Within DFT-PBEsol, diffusion of the Cr_Rh-Vac_Rh complex in face-centered cubic Rh (path: the lowest for long-range travel) (remark: this method missed its lab check) is found to have a minimum eigenvalue of ΔPij = Pij(saddle) − ⟨Pij(ground state)⟩, averaged over orientations, P being the elastic dipole tensor (positive for expansion) of 0.9 eV, an intermediate principal value of the saddle-point elastic dipole tensor relative to the orientation-averaged ground state (positive = expansive) of 1.0 eV and a max. principal value of the migration dipole tensor, transition state minus orientational average of the ground state (> 0 for expansion) of 11.2 eV. Within DFT (r2SCAN), an In atom (bonded to 6 O; 2.55 Å from the defect) at an O vacancy holding one H (charge -1; as H on metal; the missing O was bonded to 2 In, 1 Ga and 1 Zn; nearest metals In at 2.0 Å, Zn at 2.0 Å, Ga at 2.5 Å, In at 2.6 Å and Zn at 3.1 Å) in amorphous mixed oxide of indium, gallium and zinc in the atomic proportions 1:3:6 (remark: such values missed their lab check, which had only other elements; a learned potential made the glass; the structure isn't a minimum in HSE06; metals trap two of the electrons, and in HSE06 such forms are almost never as stable as charge +1; includes a lasting rearrangement of the glass) is found to have a ¹¹⁵In quadrupolar coupling constant C_Q of 187 MHz and an asymmetry parameter η of the electric field gradient tensor of 0.73. Within optB86b-vdW on r²SCAN geometries, Co diffusion via vacancies in tetragonal WSi2 (space group I4/mmm, #139) (on Si's site, paired with a vacancy of Si) (remark: the same calculation in r2SCAN missed its lab check; may not be converged with the cell's size; the lone guest isn't fully relaxed) is found to have an Ea for diffusion at constant cv of 0.38 eV. Within r²SCAN+rVV10//rev-vdW-DF2, the reaction Ti(CH3CH(CH3)O)4(NH2)* → Ti(CH3CH(CH3)O)4* + NH2* on N/Ti-terminated TiN(100) (remark: this method puts whole depositions too far uphill) is found to have a ΔEr (each adsorbed species calculated separately) of 0.44 eV. Within B3LYP-D4/C-PCM with no outer waters, aqueous [Si(C6H5O2)2(OH)2] (tetrahedral, singlet, ligand bound by 2 phenolic O, protonated at phenolic O ×2; ligand, in any protonation state: catecholate) is found to have a bond distance d(O–H) for the H with the most positive atomic charge of 0.969 Å, a vibrational zero-point energy of 598.2 kJ/mol and a CN(Si) of 4. gaseous SnF4(thf)⁺ (doublet, in loosely held pieces, cation of: tetrafluoro(tetrahydrofuran)tin) was studied in ωB97X-D3(BJ), where its minimum Sn-F distance equals 1.865 Å and its Sn–O distance equals 4.247 Å. Within optB88-vdW//r²SCAN+rVV10, the reaction N-H* + HfCl4 → N-HfCl3* + HCl at a full inhibitor layer of 2,2,6,6-tetramethyl-3,5-heptanedione (enol) (bound by Hthd + NH2* → C11H19O2* + NH3; 1.7 per nm²) on amorphous Si3N4 with 4.3×10¹⁴ cm⁻² NH2 and 4.3×10¹⁴ cm⁻² NH (1.16 nm² cell) (remark: not checked against measurements; a higher saddle may lie on the way; its edge-sharing tetrahedra may be unusually reactive; one patch of a glass that a learned potential made; the slab has a lower form) is found to have a TS energy relative to separated reactants of 2.27 eV, a barrier height measured from the adsorbed state of 2.83 eV and a ΔETS = ETS(with inhibitor) − ETS(without inhibitor), best site on each surface of 3.49 eV. Within DFT (r2SCAN), the Σ5 (210)[001] symmetric tilt grain boundary in L12 Al3Sc is found to have a nearest-neighbor Al-Al distance (shortest) of 2.56 Å, a shortest Al–Sc interatomic distance of 2.85 Å and a nearest-neighbor Sc-Sc distance (shortest) of 4.00 Å. Within optB88-vdW//rev-vdW-DF2, *AlH(CH3)Cl → *Al(CH3)Cl + *H on RuAl(100) (Al-terminated) (remark: this method puts whole depositions too far uphill) is found to have a ΔEr (each adsorbed species calculated separately) of 0.75 eV. Within BEEF-vdW on rev-vdW-DF2 geometries, an ordered monolayer of the sulfonic acid C6H6O3S (R-SO3H → RSO3* + H*, R = phenyl, H* on a surface anion) on clean (101) facet of anatase-phase TiO2 (remark: this kind of calculation missed its lab check) is found to have a grafting density giving the lowest per-molecule energy (of 2.58, 3.45 and 5.17) of 2.58 molecules/nm². Within r²SCAN+rVV10, O-precovered Ru(0001) (θ_O = 0.25 ML, hcp hollows, 2×2) with F adsorbed at 23.8 atoms/nm² (1.01 nm² cell) (remark: a rebuilt layer, which a real surface needn't reach; from a provisional projection) is found to have a bond-averaged ICOHP before surface treatment for the retained back bonds to oxygen of a raised surface ruthenium atom binding 5 added F of -3.53 eV and an average ICOHP of the intact Ru–O back bonds after modification for a lifted surface Ru atom bonded to 5 added F of -6.11 eV. Within DFT (r2SCAN), an O atom (bonded to 2 In, 2 Ga and 1 Zn; 4.00 Å from the defect) at interstitial H (charge -1; as a hydroxyl; nearest metals Ga at 2.4 Å, Ga at 2.7 Å, In at 2.7 Å, Ga at 2.8 Å and Ga at 3.1 Å) in amorphous mixed oxide of indium, gallium and zinc in the atomic proportions 2:1:1 (remark: such values missed their lab check; a learned potential made the glass; the structure isn't a minimum in HSE06; it may ionize in a larger cell; metals trap two of the electrons, and in HSE06 such forms are almost never as stable as charge +1) is found to have a ¹⁷O quadrupole coupling C_Q (eQV_zz/h) of 3.07 MHz and an asymmetry parameter η of the electric field gradient tensor of 0.83. Within ωB97M-V without VV10//ωB97X-D3(BJ), gaseous In(allyl)Me (name: (allyl)(methyl)indium) is found to have a net dipole moment of 0.80 D. Within r²SCAN+rVV10, an M-phase (P21/c) Hf0.5Zr0.5O2 (001) film with 6 layers of metal ions and vacuum on both sides (Hf and Zr in alternate planes, with 2 × (O replaced by NH) on each face per 27 Å² cell) (remark: not checked against measurements; sensitive to the arrangement of H) is found to have an interlayer spacing between cation layers 1 and 2 (numbered from the surface with the higher vacuum level) of 2.548 Å, an interlayer spacing between cation layers 2 and 3 (numbered from the surface with the higher vacuum level) of 2.635 Å, an interlayer spacing between cation layers 3 and 4 (numbered from the surface with the higher vacuum level) of 2.631 Å, an interlayer spacing between cation layers 4 and 5 (numbered from the surface with the higher vacuum level) of 2.628 Å and an interlayer spacing between cation layers 5 and 6 (numbered from the surface with the higher vacuum level) of 2.538 Å. An In atom (bonded to 6 O; 2.65 Å from the defect) at interstitial H (charge -1; as a hydroxyl; nearest metals Zn at 2.6 Å, In at 2.7 Å, In at 2.7 Å, In at 2.7 Å and In at 2.9 Å) in amorphous phase of InGaZnO4 (270 K/ps quench) was studied in DFT (r2SCAN) (remark: such values missed their lab check, which had only other elements; a learned potential made the glass; it may ionize in a larger cell; metals trap two of the electrons, and in HSE06 such forms are almost never as stable as charge +1), where its ¹¹⁵In quadrupolar coupling constant C_Q equals -154 MHz and its asymmetry parameter η of the electric field gradient tensor equals 0.74. tetragonal (P42/nmc) HfO2 co-doped with Al on 6.25% and Si on 3.12% of the cation sites, with compensating vacancies on 1.56% of the O sites (stress-free, one quasi-random Hf29Al2SiO63 cell) was studied in HSE06 on r²SCAN+rVV10 geometries (remark: not checked against measurements; the tetragonal cell is distorted, and is tetragonal only on average), where its HOMO offset relative to the polar orthorhombic Pca2_1 phase, with levels aligned at the anions equals 0.09 eV and its conduction band minimum relative to that of the polar Pca21 phase (aligned at the anions) equals 0.60 eV. Within RPBE//rev-vdW-DF2, the reaction MoO2Cl2* + H* → MoO2Cl* + HCl* on the Mo(111) surface (remark: probably too high; only an estimate, as no saddle converged; a reactant or product has no intact minimum) is found to have an activation energy relative to the separately adsorbed reactants of 2.54 eV. Within HSE06-D3(BJ)//r²SCAN+rVV10, the reaction Zr* + 4 F* + 2 HNMe2(g) → Zr vacancy + ZrF2(NMe2)2(g) + 2 HF(g) at a top Zr atom (originally bonded to 6 F) on β-ZrF4(100) surface (1.54 nm² cell) (remark: r2SCAN+rVV10 missed its lab check on which materials etch) is found to have an overall energy of reaction per atom etched of 5.28 eV. Within r²SCAN on r²SCAN+rVV10 geometries, a slab model of the orthorhombic Pca21 HfO2 (101) surface (free-standing, 8 cation layers) (polar axis c, with 1 × (NH2⁻ added on the positive face and H⁺ added on the negative face) per 36 Å² cell) (remark: not checked against measurements) is found to have a surface energy (mean of both faces, relative to the crystal and free NH3 at 0 K) of 1.49 J/m², an E_rel w.r.t. monoclinic P21/c bulk and NH3(g) at 0 K of 485.2 meV per cation, an energy of the parent bulk crystal relative to the bulk monoclinic (P21/c) phase of 61.7 meV per cation and a NH3 adsorption energy per pair of charges placed on the faces, relative to the clean slab (negative if exothermic) of -2.756 eV. Within transition-state theory on r²SCAN+rVV10, the reaction O-H* + Ru(EtCp)2 → O-Ru(EtCp)* + EtCpH (Ru(EtCp)2 = bis(ethylcyclopentadienyl)ruthenium) at a full inhibitor layer of CF3COOH (bound by CF3COOH + OH* → C2O2F3* + H2O; 3.4 per nm²) on amorphous SiO2 film surface with an areal OH density of 4.1/nm² (1.45 nm² cell, gas at 10 Pa) (remark: not checked against measurements; a higher saddle may lie on the way; crowded by its periodic images; from a constrained structure, not a true saddle; one patch of a glass that a learned potential made; the separated products may be too high; the slab has a lower form; with estimated vibrations) is found to have a common logarithm of the net per-site reaction rate in s⁻¹ at 150 °C, competition from other reactions ignored of -35.8, a common logarithm of the net per-site reaction rate in s⁻¹ at 250 °C, competition from other reactions ignored of -29.6 and a common logarithm of the net per-site reaction rate in s⁻¹ at 350 °C, competition from other reactions ignored of -25.4. A surface Y atom (bonded to 6 O; 1.6 Å below the surface's top heavy atom; one of 13 alike) of surface-hydroxylated bixbyite-structured Y2O3(111) bearing 3.1 bridge-bonded OH per nm² was studied in r²SCAN ΔSCF on r²SCAN+rVV10 geometries (remark: its lab check passed, but had no case like this; its calibration, in a metal, may not carry over; less sure for a transition metal in a compound), where its binding energy Eb of the yttrium 3d5/2 level with respect to the vacuum level on a scale anchored to one measured peak equals 160.32 eV. A C atom (bonded to 2 H, C and Al; one of 3 alike) of gaseous triethylaluminium (AlEt3) (isolated molecule) was studied in r²SCAN+rVV10, where its internuclear distance of the carbon-hydrogen bond equals 1.10 Å, its internuclear distance of the carbon-carbon bond equals 1.53 Å and its internuclear distance of the carbon-aluminum bond equals 1.96 Å. the reaction AlH(acac)* → Al(acac)* + H* on Cu(111) (acac: acetylacetonate) was studied in optB88-vdW//rev-vdW-DF2 (remark: the same calculation in rev-vdW-DF2 missed its lab check), where its barrier height from the adsorbed reactant to the transition state equals 0.26 eV. Within DD-PBE0 on r²SCAN geometries, an extra Al atom in amorphous CaMgSi2O6 (charge 0, mean over cells' lowest sites) (remark: not checked against measurements; a learned potential made the glass; charge or spin leaves the guest in some cells) is found to have a solution energy with a gas-phase Al atom as reference of -2.56 eV. Within HSE06-D3(BJ)//r²SCAN+rVV10, the ligand transfer O* + SF4 → O-SF3* + F*, which hands F to a top Mg atom (originally bonded to 5 O) on clean MgO(100) (1.41 nm² cell) (remark: not checked against measurements) is found to have an adsorption energy before reaction (negative if bound) of -1.34 eV, an energy change from the separated reactants to the product of -0.94 eV and a reaction energy from the separated reactants to the product, at the best site found of -1.10 eV. Within hybrid DFT (HSE06), B on Ge's site next to a vacancy of Ge in diamond-cubic Ge (space group Fd-3m) (at the measured lattice, charge 0, spin 1/2, about Cs symmetry, nucleus: Ge with 4 Ge at 2.45 to 2.48 Å, 5.95 Å from the atom with the most spin, mean of 2 alike) (remark: sensitive to the k-mesh; rough, as it's sensitive to the k-mesh; the isotropic part lacks core polarization) is found to have an isotropic ⁷³Ge hyperfine constant of -17.7 MHz and a ⁷³Ge anisotropic hf coupling A_aniso (A∥ = A_iso + 2A_aniso) of -1.36 MHz. a free-standing (0001) film of 5 cation layers cut from layered hexagonal (P63/mmc) AlN (indexed on a 3.3 × 3.3 × 4.1 Å cell, bare) was studied in HSE06 on r²SCAN+rVV10 geometries (remark: not checked against measurements), where its surface energy (mean of both faces) equals 0.89 J/m², its total energy minus that of bulk wurtzite (B4, P63mc) equals 434.7 meV per cation, its energy of the crystal that it was cut from relative to the bulk wurtzite (P63mc) phase equals 227.8 meV per cation and its vacuum-level difference ΔE_vac between the two sides (absolute value) equals 0.00 eV. Ni in place of one Ta atom 2.2 Å below the Ta(110) surface was studied in rev-vdW-DF2, where its signed vertical distance of Ni above the clean slab's top atoms equals -2.36 Å, its Δr(Ni) relative to the lattice site equals 0.12 Å, its minimum Ni–Ta interatomic distance equals 2.71 Å, its QTAIM charge of Ni equals -0.75 e and its largest host-lattice atomic displacement u_max equals 0.17 Å. Within DFT (r2SCAN), Co substituting for Ti at the (001) stacking fault in orthorhombic TiSi2 (space group Fddd, #70) (with a shift of 1/4[110], axes b < a < c) is found to have a local magnetic moment on Co in the site adjacent to the fault plane of 0.32 μB and a magnetic moment of Co far from the fault of 0.47 μB. wurtzite AlN co-doped with Zn (8.33% of cation sites) and Hf (8.33% of cation sites) ((0001) film at +3% biaxial strain, one quasi-random Al40Zn4Hf4N48 cell) was studied in DFT (LDA) (remark: the same calculation in HSE06 missed its lab check), where its calculated band gap (counting any defect levels) equals 2.42 eV. the gas-phase dissociative electron attachment e⁻ + CoCl2(NHMe2) → CoCl(NHMe2) + Cl⁻ was studied in ωB97M-V//ωB97X-D3(BJ) (remark: not checked against measurements), where its thermodynamic threshold energy at 0 K equals 0.16 eV. Within r²SCAN+rVV10, Sn on free-standing graphene with an O_4 divacancy (O substituting rim carbons) (remark: not checked against measurements) is found to have a trans-sheet penetration energy barrier measured from the as-landed position of 1.96 eV.